DFT results

r2SCAN+rVV10 with HSE06 band edges gives the ZnSiO3 (100)/HfS3 (001) heterojunction a valence band step from HfS3 to ZnSiO3 of -0.186 eV and a conduction band step from HfS3 to ZnSiO3 of 3.43 eV.
r2SCAN+rVV10 with HSE06 band edges gives the SmSF (001)/AlP (100) heterojunction (remark: 4f levels left out) a valence band step from AlP to SmSF of -1.57 eV and a conduction band step from AlP to SmSF of -1.80 eV.
r2SCAN+rVV10 gives SrN6 (011) on top of orthorhombic SrZrO3 (001) an interface separation energy of 1.24 J/m², a minimum atom–atom distance between film and substrate of 2.42 Å and an interface dipole of 0.724 eV.
r2SCAN+rVV10 with HSE06 band edges gives a RhSi (110) contact to CoSb3 (110) (remark: this method failed a lab check: a barrier's change between two metals on one substrate) a barrier height ΦBn of 0.697 eV and a barrier height ΦBp of 0.0968 eV.
r2SCAN+rVV10 predicts that TiRu (110) on top of GaP (110) (remark: this method failed a lab check: work of separation) has an interface separation energy of 3.00 J/m².
a dielectric-dependent hybrid + SOC gives β-Al0.25In0.5Ga1.25O3/β-Al0.75Ga1.25O3 on β-Ga2O3(010) (remark: this method failed a lab check: barrier for holes) a valence band step from β-Al0.75Ga1.25O3 to β-Al0.25In0.5Ga1.25O3 of 0.100 eV.
DFT-r2SCAN predicts that a film of Ca on CdTe (110) has an interface energy per unit area of -4.04 J/m².
r2SCAN+rVV10 with HSE06 band edges gives the ZrGeO4 (001)/Ge2As2Te5 (0001) heterojunction a valence band step from Ge2As2Te5 to ZrGeO4 of -3.95 eV and a conduction band step from Ge2As2Te5 to ZrGeO4 of 1.42 eV.
r2SCAN+rVV10 with HSE06 band edges predicts that P-6m2 InSe(0001) on P63/mmc MoS2(0001) has a valence band step from MoS2 to InSe of 0.0455 eV and a conduction band step from MoS2 to InSe of -0.299 eV.
r2SCAN+rVV10 with HSE06 band edges gives the tetragonal GeO2 (100)/Si2CN4 (100) heterojunction a valence band step from Si2CN4 to GeO2 of -1.85 eV and a conduction band step from Si2CN4 to GeO2 of -3.87 eV.
r2SCAN+rVV10 predicts that CdTe (110) on top of HgCdTe2 (100) [zincblende (110)], fit 2 has an interface separation energy of 0.745 J/m², a minimum atom–atom distance between film and substrate of 2.82 Å and an interface dipole of 0.113 eV.
derived from HSE06 and from an estimate of the branch point (r2SCAN) predicts that TlIn5S6 [P21/m] has a shifted branch-point energy relative to the valence band maximum of 0.704 eV.
r2SCAN+rVV10 with HSE06 band edges predicts that the Na2Se (111)/Li3P (0001) heterojunction has a valence band step from Li3P to Na2Se of -1.47 eV and a conduction band step from Li3P to Na2Se of 0.196 eV.
DFT-r2SCAN predicts that Y6Al2N [Fm-3m] has a mean atomic volume of 24.6 Å³/atom.
r2SCAN+rVV10 predicts that SiSe2 (010) on top of MoO3 (100) has an interface separation energy of 0.136 J/m², a minimum atom–atom distance between film and substrate of 3.14 Å and an interface dipole of -0.751 eV.
r2SCAN+rVV10 with HSE06 band edges gives an Ir2Si (010) contact to cubic GeTe (110) (remark: this method failed a lab check: a barrier's change between two metals on one substrate) a barrier height ΦBn of 0.568 eV and a barrier height ΦBp of -0.286 eV.
r2SCAN+rVV10 predicts that BiS2 (10-1) on top of InP (100) has a minimum atom–atom distance between film and substrate of 2.03 Å.
r2SCAN+rVV10 predicts that F-43m TiPtSn(110) on F-43m ZnTe(110) has an interface separation energy of 1.80 J/m², a minimum atom–atom distance between film and substrate of 2.61 Å and an interface dipole of 0.403 eV.
r2SCAN+rVV10 gives Pt (100) on top of GdInO3 (10-10) (remark: this method failed a lab check: work of separation) an interface separation energy of 1.81 J/m².
r2SCAN+rVV10 with HSE06 band edges gives P-1 HfZrO4(001) [baddeleyite (001)] on P-3m1 Ge2Sb2Te5(0001) a valence band step from Ge2Sb2Te5 to HfZrO4 of -3.53 eV and a conduction band step from Ge2Sb2Te5 to HfZrO4 of 1.51 eV.
r2SCAN+rVV10 gives InGaO3 (0001) on top of ZrSe2 (0001) an interface separation energy of 0.239 J/m², a minimum atom–atom distance between film and substrate of 3.16 Å and an interface dipole of 0.184 eV.
r2SCAN+rVV10 with HSE06 band edges gives the GaS (0001)/MgO (100) heterojunction a valence band step from MgO to GaS of 0.127 eV and a conduction band step from MgO to GaS of -4.29 eV.
r2SCAN+rVV10 with HSE06 band edges gives the 1L-GaTe/RhTe2 interface (remark: this method failed a lab check: a barrier's change between two contacts, against spectra) a barrier height ΦBn of 1.03 eV and a barrier height ΦBp of 1.09 eV.
r2SCAN+rVV10 predicts that P-3m1 Nd2O3(0001) on F-43m GaAs(111)A, fit 2 has an interface separation energy of 1.53 J/m², a minimum atom–atom distance between film and substrate of 1.97 Å and an interface dipole of -1.30 eV.
r2SCAN+rVV10 with HSE06 band edges gives Fd-3m Si(100) on I4/mmm Sr2ZnN2(110), fit 3 a valence band step from Sr2ZnN2 to Si of 0.944 eV and a conduction band step from Sr2ZnN2 to Si of 0.439 eV.
r2SCAN+rVV10 predicts that Fm-3m Cu(111) on F-43m BAs(111)B has a minimum atom–atom distance between film and substrate of 1.89 Å and an interface dipole of -0.318 eV.
r2SCAN+rVV10 predicts that Pnma Ni2Ge(001) on Ama2 Sr2GeSe4(010) (remark: this method failed a lab check: work of separation) has an interface separation energy of 1.21 J/m².
DFT-r2SCAN predicts that Tl on GaAs(110) has an interface energy per unit area of 0.692 J/m².
r2SCAN+rVV10 predicts that Mg (10-10) on top of As2Te3 (100) (remark: this method failed a lab check: work of separation) has an interface separation energy of 1.21 J/m².
r2SCAN+rVV10 with HSE06 band edges predicts that a TiSi2 (111) [Fddd] contact to KMgF3 (100) (remark: this method failed a lab check: a barrier's change between two metals on one substrate) has a barrier height ΦBn of 4.31 eV and a barrier height ΦBp of 5.49 eV.
HSE06 + SOC gives the Ge–AlAsP (P fraction 0.25) heterointerface, pseudomorphic on Ge(110) (remark: this method failed a lab check: barrier for electrons) a conduction band step from Ge to AlAs0.75P0.25 of -0.0760 eV.
r2SCAN+rVV10 predicts that Pnma Pt3Ge2(100) on Aea2 Si2CN4(100) has a minimum atom–atom distance between film and substrate of 2.09 Å and an interface dipole of -0.430 eV.